First-principles data

| crystal | system | theory | remark | O Bader charge (ground state) [e] | Q_Bader of O (final state, incl. core-hole charge) [e] | change in adsorbate Bader electron population from the ground state to the core-hole state (overestimates electron transfer) |
|---|---|---|---|---|---|---|
| non-crystalline SiO2 carrying 4.1 OH per nm² of surface | O atom (in a molecule with no bond to the surface; bonded to H and S; donating an H bond to O) of intact adsorbed MeSO3H, at a coverage of 0.69/nm² | r²SCAN on r²SCAN+rVV10 geometries | one small patch, and a learned potential made the glass; the surface is metastable, as it has a lower form | -1.33 | -0.79 | 0.11 |
| hydroxylated monoclinic HfO2(-111) surface (2.3 terminal OH/nm², 2.3 bridging OH/nm²) | O atom (in C8H8O2Ru; bonded to C) of the adsorbed product of the step Ru(chd)(CO)3 → Ru(chd)(CO)2* + CO (chd = 1,3-cyclohexadiene), at a coverage of 0.76/nm² | r²SCAN on r²SCAN+rVV10 geometries | the product may have lower forms | -1.16 | -0.69 | 0.13 |